Calculated properties

HISS predicts that interstitial O in amorphous In-Ga-Zn oxide (In:Ga:Zn = 1:1:2) (at a site where it rests at charge 0 as a peroxide ion, with O bonded to In at 2.17 Å, Zn at 2.25 Å, In at 2.31 Å, and O bonded to Zn at 1.95 Å, In at 2.12 Å, Fermi level at the conduction band minimum, against ½O2) (remark: a learned potential made the glass; not checked against measurements, and a related check on crystals missed; a single hole may be bound too weakly; one site in one model) has a formation energy (charge -1) of -0.17 eV.

optB88-vdW//rev-vdW-DF2 predicts that CH3C(CH)CH3 adsorbed on the Si-terminated Mo5Si3(110) surface (remark: the same calculation in rev-vdW-DF2 missed its lab check) has a formation energy (against CH4(g) and H2(g)) of 2.63 eV.

r2SCAN gives V_Si near the HfO2/Si(001) interface (4.6 Å into the Si from interface 2, the lower (001) face of Si against HfO2, at a site bonded to 4 Si, Fermi level at the VBM of Si, against Si) (remark: one site in one model; not checked against measurements) a formation energy (charge +2) of 3.90 eV, a formation energy (charge +1) of 3.64 eV and a formation energy (charge 0) of 3.41 eV.

r2SCAN predicts that Fe substituting for In near the a-HfO2/a-In3GaZn2O8 interface (0.7 Å into the amorphous In3GaZn2O8 from interface 2, at a site bonded to 6 O, Fermi level at the VBM of amorphous In3GaZn2O8, against bcc Fe and tetragonal In) (remark: one site in one model; includes a wider rearrangement of the stack; not checked against measurements) has a formation energy (charge +1) of 0.05 eV.

HISS gives an O vacancy near the interface of SiO2 on the polar faces of Al0.25Ga0.75N (2.6 Å into the amorphous SiO2 from interface 1, the metal face, (0001), of Al0.25Ga0.75N against SiO2, at a site bonded to 2 Si, Fermi level at the VBM of Al0.25Ga0.75N, against O2 molecules) (remark: one site in one model; not checked against measurements) a formation energy (charge +2) of 1.71 eV, a formation energy (charge +1) of 3.91 eV and a formation energy (charge 0) of 5.24 eV.

r2SCAN+rVV10//rev-vdW-DF2 gives CH adsorbed on Ir(211) precovered with 3.7 O per nm² (1.09 nm² cell) (remark: the same calculation in rev-vdW-DF2 missed its lab check on clean surfaces) a formation energy (against CH4(g) and H2(g)) of 0.78 eV and a change in adsorption energy from the clean surface (positive if weaker) of 0.33 eV.

optB88-vdW//rev-vdW-DF2 gives atomic H adsorbed on Ni/Si-terminated NiSi(111) precovered with 7.8 Ni per nm² (1.16 nm² cell) (remark: the same calculation in rev-vdW-DF2 missed its lab check on clean surfaces) a formation energy (against H2(g)) of -0.61 eV and a change in adsorption energy from the clean surface (positive if weaker) of 0.01 eV.

r2SCAN+rVV10//rev-vdW-DF2 predicts that HCO adsorbed on Rh(211) precovered with 1.7 acac per nm² (1.78 nm² cell, acac: acetylacetonate) (remark: the same calculation in rev-vdW-DF2 missed its lab check on clean surfaces; the slab's lower magnetic state isn't used) has a formation energy (against CH4(g), H2O(g) and H2(g)) of 1.09 eV.

r2SCAN predicts that H interstitial near the o-Hf0.5Zr0.5O2(100)/a-SiO2 interface (2.3 Å into the orthorhombic Hf0.5Zr0.5O2 from interface 1, bonded to 1 O at charge +1, bonded to 1 Si at charge -1, Fermi level at the VBM of orthorhombic Hf0.5Zr0.5O2, against H2 molecules) (remark: one site in one model; the H stays a proton, with its electrons on the stack's own atoms; not checked against measurements) has a formation energy (charge 0) of 2.60 eV.

HISS gives F on O's site in amorphous In-Ga oxide (In:Ga = 3:1) (at an O site originally bonded to Ga at 1.93 Å, Ga at 1.93 Å, In at 2.13 Å, Fermi level at the conduction band minimum, against ½F2 and ½O2) (remark: a learned potential made the glass; not checked against measurements; one site in one model) a formation energy (charge +1) of -0.94 eV.

HSE06 gives interstitial O near the interface of Al2O3 on GaN(0001) (0.2 Å into the amorphous Al2O3 from interface 2, the N face, (000-1), of GaN against Al2O3, bonded to 3 Al at charge 0, bonded to 4 Al at charge -2, Fermi level at the VBM of GaN, against O2 molecules) (remark: one site in one model; the defect moves or rebonds away from this site; not checked against measurements) a formation energy (charge 0) of -0.11 eV.

rev-vdW-DF2 predicts that RuCl(CO) adsorbed on Al/Ru-terminated RuAl(110) (remark: this method missed its lab check) has a formation energy (against Ru(s), CH4(g), H2O(g), HCl(g) and H2(g)) of 0.63 eV.